Simulation summary

Formula, Space group, System, Theory, Result
HfKO3, "C2/m, monoclinic", -, HSE06, a-axis length 11.06 angstrom; b 4.116 angstrom; c-axis lattice parameter 7.209 angstrom; mass density 6.185 g cm⁻³; ⟨d_NN⟩ 2.028 angstrom; conventional unit cell angle β 119.7 °
Al2CuSe4, "P-42m, tetragonal", "neutral Se vacancy (V_Se), 28-atom simulation cell, with respect to the elemental phases", PBEsol, ΔE_f 1.7 eV